First-principles data

Formula & System & Functional & Remark & Core-level Hf 4f7/2 binding-energy shift (relative to the substrate's own line) [eV] \\
\hline
surface-hydroxylated m-HfO$_{2}$($\bar{1}$11) (2.3 OH_t and 2.3 OH_br per nm²) & surface Hf atom (bonded to 6 O, and to S of the adsorbate; 1.8 Å below the adsorbate-free surface's top heavy atom) beside intact adsorbed BuSH, areal coverage of 0.76 per square nanometer & HSE06 ΔSCF on r2SCAN+rVV10 geometries & its lab check passed, but had no case like this; less sure for a transition metal in a compound & 0.09 \\